With r²SCAN, we obtain for substitutional La on the Ni site at the NiSi0.5Ge0.5(010)/Si0.5Ge0.5(001) interface (1.62×10¹⁴ per cm²) (remark: another sort of site lies lower; a nearly equal site gives another shift; an idealized interface; this method failed its lab check) a site preference energy for Ni substitution in the interface, measured from the main interface site of 0.04 eV, an energy difference ΔE (Ge site in the 2nd NiSi0.5Ge0.5 atomic plane minus main interfacial site) of -1.14 eV, an energy difference ΔE (Ni site in the 2nd NiSi0.5Ge0.5 atomic plane minus main interfacial site) of 0.00 eV, a site energy when replacing germanium in the interior of NiSi0.5Ge0.5, with the main interface site taken as zero of 0.86 eV and a site energy when replacing nickel in the interior of NiSi0.5Ge0.5, with the main interface site taken as zero of 2.21 eV.